Computed values

When the gas-phase silylation Ru(CH3)Cp(CO)2 + Si2H6 → Ru(SiH3)Cp(CO)2 + SiH3CH3 is calculated with PBE0-D3(BJ)//ωB97X-D3(BJ) (remark: not checked against measurements), the heat of reaction ΔH at 298 K is -123.2 kJ/mol.

When the gas-phase reaction SiI3CH2CHCH2 → CH2CHCH2I + SiI2 is calculated with RPBE//PBE0-D3(BJ) (remark: not checked against measurements), the ΔH_rxn at 298 K is 200.6 kJ/mol.